Q: What does DFT (r2SCAN) give for Au4Zn3 (Im-3m)?
A: The 5d-projected local density of states at the Fermi level per eV per gold atom is 0.061 and the 3d-projected local density of states at the Fermi level per eV per zinc atom is 0.007.

Q: What does DFT (r2SCAN) give for FeIr (Pnma)?
A: The 3d-projected local density of states at the Fermi level per eV per iron atom is 0.64 and the 5d-projected local density of states at the Fermi level per eV per iridium atom is 0.70.

Task: estimate the DFT (r2SCAN) result for LaAgZnGa2 (I-4m2).
Answer: 5d-projected local density of states at the Fermi level per eV per lanthanum atom 0.68, 4f-projected local density of states at the Fermi level per eV per lanthanum atom 0.080, 4d-projected local density of states at the Fermi level per eV per silver atom 0.059, 3d-projected local density of states at the Fermi level per eV per zinc atom 0.011, 4s-projected local density of states at the Fermi level per eV per gallium atom 0.037 and 4p-projected local density of states at the Fermi level per eV per gallium atom 0.34

Task: estimate the r²SCAN+rVV10 result for SnSb11 (P3m1).
Answer: 5s-projected local density of states at the Fermi level per eV per tin atom 0.071, 5p-projected local density of states at the Fermi level per eV per tin atom 0.25, 5s-projected local density of states at the Fermi level per eV per antimony atom 0.036 and 5p-projected local density of states at the Fermi level per eV per antimony atom 0.20

Task: estimate the r²SCAN+rVV10 result for Sr2AgBi2 (C2/m).
Answer: 4d-projected local density of states at the Fermi level per eV per strontium atom 0.087, 4d-projected local density of states at the Fermi level per eV per silver atom 0.019, 6s-projected local density of states at the Fermi level per eV per bismuth atom 0.010 and 6p-projected local density of states at the Fermi level per eV per bismuth atom 0.20

Task: estimate the DFT (r2SCAN) result for Sc3ZrAl8 (P3m1).
Answer: 3d-projected local density of states at the Fermi level per eV per scandium atom 0.95, 4d-projected local density of states at the Fermi level per eV per zirconium atom 1.17 and 3p-projected local density of states at the Fermi level per eV per aluminum atom 0.17

Q: What does DFT (r2SCAN) give for MnPd5P (P4/mmm)?
A: The 3d-projected local density of states at the Fermi level per eV per manganese atom is 0.13, the 4d-projected local density of states at the Fermi level per eV per palladium atom is 0.15 and the 3p-projected local density of states at the Fermi level per eV per phosphorus atom is 0.30.

Q: What does DFT (r2SCAN) give for AgGa7 (Fm-3m)?
A: The 4d-projected local density of states at the Fermi level per eV per silver atom is 0.057, the 4s-projected local density of states at the Fermi level per eV per gallium atom is 0.099 and the 4p-projected local density of states at the Fermi level per eV per gallium atom is 0.20.

Q: What does DFT (r2SCAN) give for Nb4C3N (P2/c)?
A: The 4d-projected local density of states at the Fermi level per eV per niobium atom is 0.42, the 2p-projected local density of states at the Fermi level per eV per carbon atom is 0.11 and the 2p-projected local density of states at the Fermi level per eV per nitrogen atom is 0.14.

Task: estimate the DFT (r2SCAN) result for La3Pt8Au (R3m).
Answer: 5d-projected local density of states at the Fermi level per eV per lanthanum atom 0.45, 4f-projected local density of states at the Fermi level per eV per lanthanum atom 0.056, 5d-projected local density of states at the Fermi level per eV per platinum atom 0.42 and 5d-projected local density of states at the Fermi level per eV per gold atom 0.054

Task: estimate the DFT (r2SCAN) result for MgCoSn4 (I4/mcm).
Answer: 3d-projected local density of states at the Fermi level per eV per cobalt atom 0.35, 5s-projected local density of states at the Fermi level per eV per tin atom 0.072 and 5p-projected local density of states at the Fermi level per eV per tin atom 0.24

Q: What does DFT (r2SCAN) give for YGeSe (P4/nmm)?
A: The 4d-projected local density of states at the Fermi level per eV per yttrium atom is 0.33, the 4s-projected local density of states at the Fermi level per eV per germanium atom is 0.033, the 4p-projected local density of states at the Fermi level per eV per germanium atom is 0.43 and the 4p-projected local density of states at the Fermi level per eV per selenium atom is 0.066.